Computed values

Ta2Nb4CN2 (#5)
functional: PBE
lattice constant a: 5.344 Å
lattice constant b: 9.262 Å
lattice constant c: 4.962 Å
β of the conventional cell: 90.18 °

AuAl (#11)
functional: PBE
lattice constant a: 6.351 Å
lattice constant b: 3.487 Å
lattice constant c: 6.412 Å
density: 10.48 g/cm³
mean distance to the nearest neighbour: 2.625 Å
β of the conventional cell: 90.11 °
expt.: density 10.7 g/cm³ (monoclinic B31)

TiSn3S8 (#166), Bi_Sn center, site fraction 1/6
functional: r²SCAN
lattice constant a: 7.472 Å
lattice constant c: 17.57 Å
mean distance from the doped site to its 6 nearest neighbours: 2.712 Å
change in volume per atom: 2.178 %

SnSe2 (#122)
functional: PBE
lattice constant a: 6.300 Å
lattice constant c: 10.46 Å